Computed values

Q: What does DFT (r2SCAN) give for the SnHfO₄ (021) surface in Pmc2₁, #26?
A: The surface formation energy is 1.0 J/m^2.

Q: What does DFT (r2SCAN) give for the Be₃Ni₄Li (310) surface in Im-3m, #229 (no spin)?
A: The surface formation energy is 2.4 J/m^2.